Computed values

formula, case, method, remark, quadrupole coupling C_Q of ⁶⁷Zn [MHz]
"gallium zinc oxide (amorphous, 1 Ga per 5 Zn)", "Zn atom (bonded to 4 O at 1.94 to 2.03 Å), pristine, quenched model 6", LAK on r2SCAN geometries, such values missed their lab check; a learned potential made the glass, -16.8